RhAuCu4 in F-43m by DFT (r2SCAN) → lattice parameter a 6.749 Å
Rb2KTlI4 in P2/m, neutral I vacancy (next to 1 K, 3 Rb and 2 Tl), 32-atom cell by DFT-LDA → net spin magnetic moment per cell 1 μB, largest local magnetic moment (spin contribution) 0.345 μB
MgRu2Al3, (110) film, about 9 Å thick (on the ordered crystal's own axes) by hybrid DFT (HSE06) → computed band gap E_g 0.00 eV
In5CuPd6 in C2/m, no. 12, Cu_In^× (site 3 of 3), 24-atom cell by DFT (PBEsol) → density of states N(E) averaged over approximately E_F ± 0.4 eV 0.383 states/eV per atom